Simulation summary

HSE06 on r2SCAN geometries predicts that an O atom (bonded to 1 Ga and 3 Zn at 1.87 to 2.15 Å) in a-InGaZnO4 (cooling rate 270 K/ps) (melt-quench model no. 4, without defects) (remark: such values missed their lab check; a learned potential made the glass) has an electric quadrupole coupling constant C_Q of the O-17 nucleus of -2.97 MHz.